{"formula": "gaseous MoO2Cl2(SMe2)", "case": "name: dichloro(dimethyl sulfide)dioxomolybdenum", "xc": "ωB97M-V//ωB97X-D3(BJ)", "energy of the rearranged cation relative to the cation at the neutral geometry [eV]": -1.85, "change in anion energy upon geometry optimization from the neutral structure [eV]": -0.51}
{"formula": "gaseous HfI3", "case": "name: hafnium triiodide", "xc": "ωB97M-V//ωB97X-D3(BJ)", "cation relaxation energy (E_relaxed − E_neutral geometry) [eV]": -0.09}
{"formula": "gaseous nBuSH", "case": "name: 1-butanethiol", "xc": "ωB97M-V//ωB97X-D3(BJ)", "cation relaxation energy (E_relaxed − E_neutral geometry) [eV]": -0.12}
{"formula": "gaseous YCl2(SH)", "case": "name: dichloro(sulfanyl)yttrium", "xc": "ωB97M-V//ωB97X-D3(BJ)", "cation relaxation energy (E_relaxed − E_neutral geometry) [eV]": -0.68, "change in anion energy upon geometry optimization from the neutral structure [eV]": -0.12}
{"formula": "gaseous CrF", "case": "name: chromium monofluoride", "xc": "ωB97M-V//ωB97X-D3(BJ)", "cation relaxation energy (E_relaxed − E_neutral geometry) [eV]": -0.10, "change in anion energy upon geometry optimization from the neutral structure [eV]": -0.01}
{"formula": "gaseous TaMe5", "case": "name: pentamethyltantalum", "xc": "ωB97M-V//ωB97X-D3(BJ)", "energy of the rearranged cation relative to the cation at the neutral geometry [eV]": -1.34, "change in anion energy upon geometry optimization from the neutral structure [eV]": -0.21}
{"formula": "gaseous RuH3", "case": "name: ruthenium trihydride", "xc": "ωB97M-V//ωB97X-D3(BJ)", "energy of the rearranged cation relative to the cation at the neutral geometry [eV]": -1.31}
{"formula": "gaseous GeClBr3", "case": "name: tribromochlorogermane", "xc": "ωB97M-V//ωB97X-D3(BJ)", "cation relaxation energy (E_relaxed − E_neutral geometry) [eV]": -0.67, "change in anion energy upon geometry optimization from the neutral structure [eV]": -1.05}
{"formula": "gaseous YBr2(NH2)", "case": "name: amidodibromoyttrium", "xc": "ωB97M-V//ωB97X-D3(BJ)", "cation relaxation energy (E_relaxed − E_neutral geometry) [eV]": -0.81, "change in anion energy upon geometry optimization from the neutral structure [eV]": -0.11}
{"formula": "gaseous SiCl3(NHMe)", "case": "name: trichloro(methylamino)silane", "xc": "ωB97M-V//ωB97X-D3(BJ)", "cation relaxation energy (E_relaxed − E_neutral geometry) [eV]": -0.61}
{"formula": "gaseous TeO2", "case": "name: tellurium dioxide", "xc": "ωB97M-V//ωB97X-D3(BJ)", "cation relaxation energy (E_relaxed − E_neutral geometry) [eV]": -0.30, "change in anion energy upon geometry optimization from the neutral structure [eV]": -0.17}
{"formula": "gaseous SiMe(NH2)2", "case": "name: diamido(methyl)silicon", "xc": "ωB97M-V//ωB97X-D3(BJ)", "cation relaxation energy (E_relaxed − E_neutral geometry) [eV]": -1.46, "change in anion energy upon geometry optimization from the neutral structure [eV]": -0.63}
{"formula": "gaseous OsF2", "case": "name: osmium difluoride", "xc": "ωB97M-V//ωB97X-D3(BJ)", "cation relaxation energy (E_relaxed − E_neutral geometry) [eV]": -0.09, "change in anion energy upon geometry optimization from the neutral structure [eV]": -0.03}
{"formula": "gaseous nBu", "case": "name: butyl radical", "xc": "ωB97M-V//ωB97X-D3(BJ)", "energy of the rearranged cation relative to the cation at the neutral geometry [eV]": -1.23}
{"formula": "gaseous ScI", "case": "name: scandium monoiodide", "xc": "ωB97M-V//ωB97X-D3(BJ)", "remark": "a ground state's spin is unsure", "cation relaxation energy (E_relaxed − E_neutral geometry) [eV]": -0.02, "change in anion energy upon geometry optimization from the neutral structure [eV]": -0.11}
{"formula": "gaseous IrMeF", "case": "name: fluoro(methyl)iridium", "xc": "ωB97M-V//ωB97X-D3(BJ)", "remark": "a ground state's spin is unsure", "energy of the rearranged cation relative to the cation at the neutral geometry [eV]": -0.67, "energy of the relaxed, rearranged anion relative to the anion at the neutral geometry [eV]": -0.54}
{"formula": "gaseous SbH2(OMe)", "case": "name: dihydrido(methoxo)antimony", "xc": "ωB97M-V//ωB97X-D3(BJ)", "cation relaxation energy (E_relaxed − E_neutral geometry) [eV]": -0.87}
{"formula": "gaseous LuI", "case": "name: lutetium monoiodide", "xc": "ωB97M-V//ωB97X-D3(BJ)", "cation relaxation energy (E_relaxed − E_neutral geometry) [eV]": 0.01}
{"formula": "gaseous LaCl2Br", "case": "name: bromodichlorolanthanum", "xc": "ωB97M-V//ωB97X-D3(BJ)", "cation relaxation energy (E_relaxed − E_neutral geometry) [eV]": -0.94, "change in anion energy upon geometry optimization from the neutral structure [eV]": -0.11}
{"formula": "gaseous HfCl4(OMe2)", "case": "name: tetrachloro(dimethyl ether)hafnium", "xc": "ωB97M-V//ωB97X-D3(BJ)", "cation relaxation energy (E_relaxed − E_neutral geometry) [eV]": -1.13, "change in anion energy upon geometry optimization from the neutral structure [eV]": -0.39}
{"formula": "gaseous ZnCl(NSi2H6)", "case": "name: chloro(disilylamido)zinc", "xc": "ωB97M-V//ωB97X-D3(BJ)", "cation relaxation energy (E_relaxed − E_neutral geometry) [eV]": -0.48}
{"formula": "gaseous InCl3(CO)", "case": "name: carbonyltrichloroindium", "xc": "ωB97M-V//ωB97X-D3(BJ)", "cation relaxation energy (E_relaxed − E_neutral geometry) [eV]": -0.97}
{"formula": "gaseous Al(allyl)", "case": "name: (allyl)aluminium", "xc": "ωB97M-V//ωB97X-D3(BJ)", "energy of the rearranged cation relative to the cation at the neutral geometry [eV]": -0.63}
{"formula": "gaseous Rh(CO)", "case": "name: carbonylrhodium", "xc": "ωB97M-V//ωB97X-D3(BJ)", "cation relaxation energy (E_relaxed − E_neutral geometry) [eV]": -0.20, "change in anion energy upon geometry optimization from the neutral structure [eV]": -0.16}